Computed values

With r2SCAN+rVV10, we obtain for the reaction Si-CH3 + HF → Si-F + CH4 of one molecule with one Si-CH3 bond in amorphous organosilicate dielectric (SiCOH) containing one -CH3 group per silicon atom (simulated as Si22C22O33H66) (activated complex formed at one 1.84 Å bond taken as typical, where the attacked silicon bonds to 3 O and 1 C and the departing carbon to 3 H and 1 Si, making angles of 109°, 111° and 113° with the bond) (remark: the glass is a bond-switching model) an imaginary vibrational frequency with the remaining glass atoms frozen of 607 cm⁻¹, a Si(attacked)–C(leaving) distance of 2.09 Å, an internuclear distance r between the attacked silicon and the fluorine of the attacking molecule of 2.02 Å, a distance between the attacking molecule's fluorine and the transferring hydrogen of 1.26 Å and an interatomic distance between the departing C and the migrating H of 1.27 Å.